Computed values

C2 Ti1 V2 (R-3m, no. 166) (element: C) was studied in r2SCAN, harmonic, where its square root of the one-axis MSD of carbon atoms at 298 K calculated with the r²SCAN functional equals 0.057 Å.